First-principles data

monoclinic RuSc₂FeTe₆ (No. 6) was studied in r²SCAN+rVV10, where its site magnetic moment (max.) equals 3.35 Bohr magnetons, its volume magnetization μ0M equals 0.00 T, its unsigned degree of spin polarisation at EF equals 13 % and its E(lowest non-FM order) − E(FM) equals -30 meV per magnetic atom.

Within DFT-r2SCAN, Co6B (P63/mmc) is found to have a site magnetic moment (max.) of 1.94 Bohr magnetons, a volume magnetization μ0M of 1.52 T, an unsigned degree of spin polarisation at EF of 18 % and an E(lowest non-FM order) − E(FM) of 15 meV per magnetic atom.

PdB3 (C2/m) was studied in DFT-r2SCAN, where its net magnetization equals 0.00 μB/atom.

triclinic Mo₃BN₅ (No. 1) was studied in DFT-r2SCAN, where its density ρ equals 5.96 g/cm^3, its ΔE vs. competing phases equals 84 meV atom⁻¹, its cohesion energy equals 5.88 eV atom⁻¹ and its N(EF) equals 0.10 per eV per atom.

cubic Li₆SbH₂I (No. 225) was studied in r²SCAN+rVV10, where its bulk modulus equals 33 GPa.

Within DFT-r2SCAN, monoclinic Ag₂OF (No. 12) is found to have a net magnetization of 0.00 μB/atom.

The (010) surface plane of monoclinic Ti₂BaTe₄ (No. 10) was studied in r²SCAN+rVV10, where its surface energy equals 0.45 J m-2.

Within r²SCAN+rVV10, monoclinic Be₃Sb₂P₄ (No. 11) is found to have a heat of formation of -0.23 eV atom⁻¹.